Simulation summary

RbC₈ (P6/mmm) / DFT-PBE / formation energy per atom -0.15 eV per atom; vs experiment: RbC8 (Fddd): formation enthalpy = -47.8 kJ/mol
LuNaSSe (I4₁md) / DFT-PBE / formation energy per atom -1.68 eV per atom
NaCoSiO₄ (Pnma) / PBE+U / formation energy per atom -2.24 eV per atom
Li6CS (P-6m2) / DFT-PBE / formation energy per atom -0.30 eV per atom